Al2TeSe in R3m by PBE+D3(BJ) (remark: doubtful) → static dielectric constant ε_0 9.5
SnCdSi2O6 in C2/c by PBEsol → static dielectric constant ε_0 13.7
HfSnO₄ in Cmmm, orthorhombic, +3% biaxial strain in the (001) plane, other dimensions held by PBE → static dielectric constant ε_0 22.1
HfGeO₄ (hafnium germanate) in Cmmm, orthorhombic by PBEsol → static dielectric constant ε_0 20.4